When CuPtS2 (P-3m1) is calculated with DFT (PBEsol), the DOS within ~0.2 eV of EF is 0.488 states/eV per atom and the Fermi velocity averaged over the Fermi surface is 5.324 10⁵ m/s. We ran revPBE on tungsten vanadium nitride (W2VN3) (#71) (lattice parameters set to Nb2VN3 values) and found that its DOS within ~0.2 eV of EF is 0.692 states/eV per atom, its spin polarization around the Fermi energy is 43.97 % and its maximum spin magnetic moment on a single atom is 1.642 μB. When intermetallic NiCu2Zn (#123) (under 3 GPa pressure) is calculated with DFT (PBEsol), the DOS within ~0.2 eV of EF is 0.275 states/eV per atom, the Fermi velocity averaged over the Fermi surface is 6.416 10⁵ m/s, the free-carrier plasma energy averaged over all directions is 5.950 eV, the free-carrier plasma energy in the ab plane is 6.566 eV, the intraband plasma energy for polarisation parallel to the c axis is 4.469 eV and the ρ0λ averaged over transport directions is 11.16 10⁻¹⁶ Ω m². When ordered Si2.5Ge1.5C (#119) (+1% equibiaxial strain in (001)) is calculated with DFT (PBEsol), the DOS within ~0.2 eV of EF is 0.127 states/eV per atom. When VMoN2 (P3m1) is calculated with revPBE, the DOS within ~0.2 eV of EF is 0.409 states/eV per atom. When TaWS2Se2 (#187) (-1.5% equibiaxial strain in (0001)) is calculated with r2SCAN+D3(BJ), the DOS within ~0.2 eV of EF is 0.412 states/eV per atom, the strain-induced change in total energy is 7.180 meV per atom and the half-trace of the in-plane stress tensor (compression negative) is -3.963 GPa. We ran rSCAN on intermetallic YAu (#221) (lattice parameters set to YCu values) and found that its DOS within ~0.2 eV of EF is 0.517 states/eV per atom and its Fermi velocity averaged over the Fermi surface is 6.947 10⁵ m/s. We ran DFT (PBE) on InPN2 (P3m1) and found that its DOS within ~0.2 eV of EF is 0.131 states/eV per atom. We ran PBE+D3(BJ) on Cu (under 5 GPa pressure) and found that its DOS within ~0.2 eV of EF is 0.289 states/eV per atom and its Fermi velocity averaged over the Fermi surface is 11.12 10⁵ m/s. We ran SCAN on intermetallic LaY (#166) (under 4 GPa pressure) and found that its DOS within ~0.2 eV of EF is 0.907 states/eV per atom. When titanium niobium oxide (TiNbO4) (#65) is calculated with DFT (PBEsol), the DOS within ~0.2 eV of EF is 0.573 states/eV per atom. When Hf4VCN4 (#160) is calculated with DFT (PBE) (remark: doubtful), the DOS within ~0.2 eV of EF is 0.429 states/eV per atom, the spin polarization around the Fermi energy is 8.95 % and the maximum spin magnetic moment on a single atom is 0.189 μB. We ran DFT (PBE) on intermetallic Ni2RuCuAl2 (#115) (under 10 GPa pressure) and found that its DOS within ~0.2 eV of EF is 0.841 states/eV per atom. When W2Mo (Fmmm) is calculated with DFT-LDA, the DOS within ~0.2 eV of EF is 0.535 states/eV per atom and the Fermi velocity averaged over the Fermi surface is 7.225 10⁵ m/s. When palladium silicide (Pd2Si) (#194) (under 10 GPa pressure) is calculated with DFT (PBE), the DOS within ~0.2 eV of EF is 0.443 states/eV per atom. We ran rVV10 on NbMoSe3Te (#156) and found that its DOS within ~0.2 eV of EF is 0.607 states/eV per atom. We ran DFT (PBE) on GeSi2C3 (#156) and found that its DOS within ~0.2 eV of EF is 0.218 states/eV per atom. When Si5C3Ge2 (#160) (under 5 GPa pressure) is calculated with DFT-LDA (remark: doubtful: the k-mesh, or the interpolation on it, may be too coarse), the DOS within ~0.2 eV of EF is 0.204 states/eV per atom. We ran DFT (PBE) on platinum silicide (PtSi4) (#125) (under uniaxial strain of -4.5% in the [100] direction) (remark: doubtful: the k-mesh, or the interpolation on it, may be too coarse) and found that its DOS within ~0.2 eV of EF is 0.302 states/eV per atom. We ran revPBE on intermetallic NiCdPb8 (#21) (lattice parameters set to NiCdSn8 values) and found that its DOS within ~0.2 eV of EF is 0.506 states/eV per atom. We ran DFT (r2SCAN) on CsCl-type MgLa and found that its DOS within ~0.2 eV of EF is 1.033 states/eV per atom and its Fermi velocity averaged over the Fermi surface is 3.519 10⁵ m/s. We ran DFT (PBE) on tungsten molybdenum boride (WMoB) (#156) (lattice parameters set to WMoC values) and found that its DOS within ~0.2 eV of EF is 0.383 states/eV per atom and its Fermi velocity averaged over the Fermi surface is 5.985 10⁵ m/s. We ran DFT (r2SCAN) on titanium nitride (TiN) (+2% (110) biaxial strain, out-of-plane dimension fixed) and found that its DOS within ~0.2 eV of EF is 0.420 states/eV per atom and its Fermi velocity averaged over the Fermi surface is 7.089 10⁵ m/s. When intermetallic AuCuAl4 (#97) (under uniaxial strain of -1% in the [001] direction) is calculated with PW91, the DOS within ~0.2 eV of EF is 0.329 states/eV per atom. When Pt2NiPdGe2Si2 (#6) is calculated with DFT (r2SCAN), the DOS within ~0.2 eV of EF is 0.275 states/eV per atom. We ran DFT (r2SCAN) on rock-salt TaC (#225) (-2.4% equibiaxial strain in (001)) and found that its DOS within ~0.2 eV of EF is 0.292 states/eV per atom, its Fermi velocity averaged over the Fermi surface is 10.23 10⁵ m/s and its half-trace of the in-plane stress tensor (compression negative) is -22.41 GPa. When Co2C (Pnnm) (+1.5% shear strain between [001] and [010]) is calculated with DFT (r2SCAN), the DOS within ~0.2 eV of EF is 0.893 states/eV per atom, the strain-induced change in total energy is 0.678 meV per atom and the shear stress σs is 1.625 GPa. We ran DFT (PBEsol) on intermetallic Cd2CuTi (#123) (under 16 GPa pressure) and found that its DOS within ~0.2 eV of EF is 1.113 states/eV per atom and its Fermi velocity averaged over the Fermi surface is 3.082 10⁵ m/s. We ran DFT (PBE) on ZrWGe2Si2 (C2) (on the lattice of TiWGe2Si2) and found that its DOS within ~0.2 eV of EF is 0.305 states/eV per atom. We ran DFT (r2SCAN) on copper zirconium phosphide (Cu2ZrP2) (#164) and found that its DOS within ~0.2 eV of EF is 0.118 states/eV per atom. We ran DFT (r2SCAN) on Pt3PdGeSi3 (#6) (+2% strain along [010], no Poisson relaxation) and found that its DOS within ~0.2 eV of EF is 0.236 states/eV per atom, its strain-induced change in total energy is 4.330 meV per atom and its uniaxial stress (+ tensile, − compressive) is 4.591 GPa. When intermetallic NaCuSn (#194) is calculated with TPSS, the DOS within ~0.2 eV of EF is 0.368 states/eV per atom.